Simulation summary

Calculations on an O interstitial in HfZrO₄ (hafnium zirconium oxide) in Pc, #7 (orthorhombic (polar), alternately stacked (001) planes of Hf and Zr, defect charge -2, C1 point symmetry) with PBEsol at r2SCAN's lattice yield an average distance between the defect O atom and 2 neighboring Zr atoms of 2.093 Å.